{"compound": "BaCu2O2", "space_group": "I4_1/amd, no. 141", "method": "HSE06", "electron complexity factor (HSE06)": 1.1, "HSE06 electron effective mass along the lightest direction [m₀]": 0.30, "effective mass m* of electrons along the axis of largest mass from the HSE06 hybrid functional [m₀]": 0.84, "minimum same-k energy spacing from the lowest conduction band to the next near the conduction band minimum in HSE06 [eV]": 0.83, "assured HSE06 conduction-band complexity factor": 1.1, "assured electron density-of-states effective mass (HSE06) [m₀]": 0.42}
{"compound": "BaAl2Sb2O7", "space_group": "R32, no. 155", "method": "HSE06", "computed lowest direct bandgap [eV]": 4.73}
{"compound": "Hf7ZrO16", "space_group": "P1, no. 1", "method": "r²SCAN0", "atomic volume [Å3/atom]": 11.4}
{"compound": "Au3(BN4O12)(NO2)4(NO3)12", "space_group": "P-1", "method": "HSE06+D3", "E_f [eV atom⁻¹]": -0.17}
{"compound": "Ca4FeNi2C5", "space_group": "C2/m, no. 12", "method": "r²SCAN+rVV10", "compression modulus [GPa]": 84}
{"compound": "Zr2TiO6", "space_group": "P2_1/c, no. 14", "system": "(11-3)-oriented surface", "method": "r2SCAN", "surface energy per unit area [J/m²]": 1.11}
{"compound": "Sc6N5H", "space_group": "C2/m, no. 12", "method": "r2SCAN", "elongation of the equilibrium crystal habit": 1.02, "particle flatness (Wulff model)": 1.011, "relative area of the most exposed facet family in the Wulff construction [%]": 65, "area-averaged γ of the equilibrium crystal shape (ECS) [J/m²]": 1.45, "energy of formation for a particle 5 nanometres in size [eV atom⁻¹]": -1.764, "particle sphericity from the Wulff construction": 0.82}
{"compound": "AgCdInSe3", "space_group": "Cc", "method": "r²SCAN+rVV10", "computed bandgap energy [eV]": 0.35}
{"compound": "Zn2AuGaO4", "space_group": "I-42m, no. 121", "method": "HSE06", "computed lowest direct bandgap [eV]": 1.07}
{"compound": "Cu2TiTe3", "space_group": "C2/m, no. 12", "method": "r2SCAN", "compression modulus [GPa]": 46}
{"compound": "LaMnSi", "space_group": "P4/nmm, no. 129", "system": "(001)-oriented surface", "method": "r2SCAN", "remark": "on (001), next to La", "r2SCAN dissociative adsorption energy of NH3 (adjacent fragments) [eV]": -1.60}
{"compound": "stannite Cu2CdSiTe4", "space_group": "I-42m", "system": "(001) surface", "method": "r2SCAN", "semi-local DFT electron affinity (EA) [eV]": 3.86, "E_vac − E_VBM (semilocal DFT) [eV]": 4.63}